rutile-type IrO2 by HSE06 hybrid DFT -> calculated VBM–CBM gap 0.00 eV; vs experiment: band gap = 0 eV (rutile, metallic, no gap)